Calculated properties

Formula & Space group & Case & Functional & Distance from the Ba atom to its nearest neighbour, S (charge +1) [Å] & Displacement of the Ba atom from the lattice site (charge +1) [Å] & Distance from the Ba atom to its nearest neighbour, S (charge 0) [Å] & Displacement of the Ba atom from the lattice site (charge 0) [Å] \\
\hline
Zn₄SeS₃ & P4̄3m & point defect Ba_Zn, an ordered alloy & DD-RSH-CAM & 2.86 & 0.58 & 2.84 & 0.29 \\